{"formula": "YPdAl5", "sg": "P4/mmm", "case": "neutral Pd vacancy, 28-atom cell", "xc": "DFT (r2SCAN)", "density of states within about 0.4 eV of the Fermi level [states/eV per atom]": 0.294}
{"formula": "Ta2Fe3Ga", "sg": "P63/mmc", "xc": "hybrid DFT (HSE06)", "magnetic moment [μB per atom]": 0.97}
{"formula": "Ge8SSe6Te", "sg": "P1, no. 1", "case": "neutral vacant Se site (VSe) (site 2 of 6), 32-atom cell, μ_i = μ_i(pure element)", "xc": "optB88-vdW", "remark": "doubtful: it includes the strain energy of another functional's geometry", "formation energy [eV]": 2.33}
{"formula": "Pb2MgGeS4", "sg": "Pmm2, no. 25", "xc": "hybrid DFT (HSE06)", "computed band gap [eV]": 0.65}
{"formula": "hcp Co", "sg": "P63/mmc", "case": "(0001) surface, 17.9 Å film", "xc": "DFT (PBEsol)", "mean distance to the nearest neighbour [Å]": 2.410, "distance between the film's outermost nuclei [Å]": 15.78, "shortest distance between two atoms [Å]": 2.389}
{"formula": "InSnBi", "sg": "F-43m, no. 216", "xc": "PET-OMat-S (machine-learned potential)", "formation energy [eV per atom]": 0.09}
{"formula": "TiNbN2", "sg": "P2/m, no. 10", "xc": "DFT (r2SCAN)", "lattice constant a [Å]": 4.333, "lattice constant b [Å]": 4.334, "lattice constant c [Å]": 6.845}
{"formula": "zinc telluride (ZnTe)", "sg": "P6422, no. 181", "case": "Ti atom occupying a Zn lattice site (TiZn), 1/12 substitution", "xc": "PBEsol+SOC", "remark": "doubtful: the moment doesn't fit the electron count, so bands are partly filled on this k-mesh", "net spin moment of the cell [μB]": 1.886, "largest spin moment on one atom [μB]": 1.358, "largest orbital moment on one atom, in size [μB]": 0.051}
{"formula": "TlSO2F", "sg": "P21/m, no. 11", "xc": "SevenNet-0 (machine-learned potential)", "volume [Å³ per atom]": 20.5}
{"formula": "FePt2Ni2", "sg": "R3m, no. 160", "case": "(11-20) face, d_slab = 6.6 Å", "xc": "PET-OMat-S (machine-learned potential)", "surface energy [J/m²]": 2.21}
{"formula": "TiNb3CN3", "sg": "Pm-3m, no. 221", "case": "neutral vacant N site (VN), 32-atom cell, μ_i = μ_i(pure element)", "xc": "hybrid DFT (HSE06)", "remark": "doubtful: it includes the strain energy of another functional's geometry", "formation energy [eV]": 1.71}
{"formula": "red lead (Pb3O4)", "sg": "Pbam, no. 55", "case": "(100) face, d_slab = 10.2 Å", "xc": "DFT (r2SCAN)", "electron affinity [eV]": 4.64}
{"formula": "Mg2Al2S3Te2", "sg": "P-3m1", "xc": "PET-MAD-S 1.6+D3(BJ) (machine-learned potential)", "formation energy [eV per atom]": -1.22}
{"formula": "Hf3ZrC2", "sg": "R-3m", "case": "Nb substituting for Hf, 1 in 12", "xc": "DFT (PBEsol)", "substitution energy [eV]": 0.40}
{"formula": "TaVGe", "sg": "P-62m, no. 189", "xc": "DFT (LDA)", "density of states within about 0.4 eV of the Fermi level [states/eV per atom]": 0.894, "spin polarisation near the Fermi level [%]": -6.37, "largest spin moment on one atom [μB]": 0.715}
{"formula": "Sr3Ag2Fe2O5S2", "sg": "I4/mmm, no. 139", "case": "neutral vacant Fe site (VFe), calculated in a cell of 28 atoms", "xc": "hybrid DFT (HSE06)", "remark": "not the ground state", "net spin moment of the cell [μB]": 12.04, "largest spin moment on one atom [μB]": 3.895}
{"formula": "RuCuO4", "case": "slab model of the (010) surface, ~9 Å slab cut parallel to the {100} planes of the tetragonal parent structure", "xc": "DFT (r2SCAN)", "work function [eV]": 6.49}
{"formula": "VCoSi", "sg": "Pnma, no. 62", "case": "(001) face, d_slab = 13.5 Å", "xc": "BLYP", "density of states within about 0.2 eV of the Fermi level [states/eV per atom]": 0.942}
{"formula": "MgCd3HgSeTe4", "sg": "Cm", "xc": "hybrid DFT (HSE06)", "mean distance from Cd to its 4 nearest neighbours [Å]": 2.808, "mean distance from Mg to its 4 nearest neighbours [Å]": 2.790}
{"formula": "OsBiSe", "sg": "P21/c, no. 14", "case": "(010) face, d_slab = 16.0 Å", "xc": "WC", "electron affinity [eV]": 4.39}
{"formula": "MgCd3SeTe3", "sg": "Amm2, no. 38", "case": "Sb atom occupying a Se lattice site (SbSe), 1/4 substitution", "xc": "DFT (PBEsol)", "computed widest gap near the Fermi level [eV]": 0.622, "computed gap between filled and empty levels [eV]": 0.000}
{"formula": "HfCu2Si2", "sg": "I4/mmm, no. 139", "case": "(100) face, d_slab = 5.5 Å", "xc": "PET-MAD-S 1.6 (machine-learned potential)", "surface energy [J/m²]": 1.90}
{"formula": "NiRhF6", "sg": "R-3, no. 148", "case": "(10-10) face, d_slab = 4.3 Å", "xc": "r2SCAN+rVV10", "remark": "doubtful: it includes the strain energy of another functional's geometry", "surface energy [J/m²]": 0.94}
{"formula": "Ti2IrRh", "sg": "Cmcm, no. 63", "xc": "PET-MAD-S 1.6 (machine-learned potential)", "remark": "without LO-TO splitting", "highest zone-center phonon [cm⁻¹]": 269}
{"formula": "HgZn6Te7", "sg": "P1", "case": "neutral Te vacancy (site 2 of 7), 28-atom cell", "xc": "DFT (PBEsol)", "computed widest gap near the Fermi level [eV]": 0.986, "computed gap between filled and empty levels [eV]": 0.986}
{"formula": "Sc3Mn2PdGe3", "sg": "Amm2, no. 38", "case": "(010) face, d_slab = 5.6 Å", "xc": "DFT (PBEsol)", "remark": "not the ground state", "surface energy [J/m²]": 2.05}
{"formula": "V6B3C", "sg": "C2/m, no. 12", "xc": "MACE-MPA-0 (machine-learned potential)", "transverse speed of sound in a polycrystal [km/s]": 4.024, "elastic Debye temperature [K]": 618.0}
{"formula": "lithium zinc phosphate (LiZnPO4)", "sg": "I-4, no. 82", "case": "(100) face, d_slab = 4.7 Å", "xc": "DFT (r2SCAN)", "surface energy [J/m²]": 0.75}
{"formula": "AgTlGeF6", "sg": "P312, no. 149", "xc": "DFT (PBEsol)", "shear modulus (Hill average) [GPa]": 5.85, "Young's modulus (Hill average) [GPa]": 16.32, "elastic constant C11 [GPa]": 50.37, "elastic constant C12 [GPa]": 43.01}
{"formula": "ZnInGaSe3Te", "sg": "P1", "case": "neutral In interstitial, 35-atom cell, from the pure elements", "xc": "hybrid DFT (HSE06)", "remark": "doubtful: it includes the strain energy of another functional's geometry", "formation energy [eV]": 2.52}
{"formula": "W3MoS2Se6", "sg": "P-6m2, no. 187", "case": "neutral native S interstitial (S_{i}), calculated in a cell of 36 atoms", "xc": "r2SCAN+rVV10", "largest shift of a host atom [Å]": 1.505}
{"formula": "Fe2SN3", "sg": "Pm, no. 6", "xc": "DFT (PBEsol)", "bulk modulus [GPa]": 234}